Calculated properties

r²SCAN gives NiPd4Al5 (P4/mmm) (remark: metallic, and in good metals electrons carry most of the heat) an electronic thermal conductivity κ_e at room temperature estimated using the Wiedemann-Franz law of 92 W/m-K, a Pugh's ratio B/G of 2.71, a longitudinal sound velocity of 5.86 km s⁻¹, a transverse wave speed c_T of 2.91 km s⁻¹, a v_m of 3.27 km s⁻¹, a Debye temperature T_D of 407 K and a theoretical minimum κ_L of 1.1 W/m-K.

r²SCAN gives NbIrSi (P2_1/m) a ρ × λ (worst axis) of 64.2 ×10⁻¹⁶ Ω m².

r2SCAN+rVV10 gives K4Pu3ZrSe8 (R-3m) a closest Zr–Se contact distance of 2.76 Å, a closest Pu–Se contact distance of 2.93 Å and a closest K–Se contact distance of 3.24 Å.

r²SCAN gives Ba2Bi2Si4O13 (C2/c) an energy offset between the first and second valence bands of 0.00 eV.

r2SCAN+rVV10 gives Rb2TcBr6 (Fm-3m) a closest Tc–Br contact distance of 2.52 Å and a closest Rb–Br contact distance of 3.68 Å.

r²SCAN gives the 121Sb Mössbauer spectrum of La2Ni3IrSb4 (P-4m2) a ⟨δ⟩ relative to InSb of 1.29 mm/s.

r²SCAN gives ScTi2V (P4/mmm) a magnetic moment of 0.0 μ_B/atom.

r²SCAN gives Hf2AgAu3 (P4mm) a ρ × λ (worst axis) of 58.9 ×10⁻¹⁶ Ω m².

r²SCAN gives Ir3In2S2 (R-3m) an average Bader volume per Ir atom of 18.6 Å³, an average Bader volume per In atom of 16.5 Å³ and an average Bader volume per S atom of 18.8 Å³.

r²SCAN gives TaNi6Ga (P-6m2) a Fermi-level DOS including spin-orbit effects of 0.42 per eV per atom.

r2SCAN+rVV10 predicts that Fr3RhO3 (P2_1/m) has a computed energy gap of 1.0 eV.

r²SCAN gives MnCoRuGa (F-43m) a shear modulus of elasticity of 99.3 GPa, a Young's modulus of 253 GPa, a transverse contraction ratio of 0.27, a theoretical density of 9.31 g/cc, a B of 184 GPa and a universal elastic anisotropy index of 0.97.

r²SCAN predicts that ZrVZn4 (F-43m) has an unscreened free-carrier plasma energy ħω_p of 2.48 eV, a ħω of the lowest plasmon of 14.42 eV, a percentage of solar radiation absorbed by an opaque slab of 43 %, a T_vis of a 10 nm film of 16 % and a mean imaginary part of the interband dielectric function from 800 to 2500 nm of 29.

r2SCAN+rVV10 predicts that CsRb2NpCl8 (P2/m) has a magnetic moment of 0.3 μ_B/atom.

r²SCAN gives Cu2AgAu2Ga2 (C2/m) a ρ × λ (worst axis) of 13.8 ×10⁻¹⁶ Ω m².

r²SCAN predicts that SnTcF6 (R-3) has a formation energy of -2.4 eV per atom.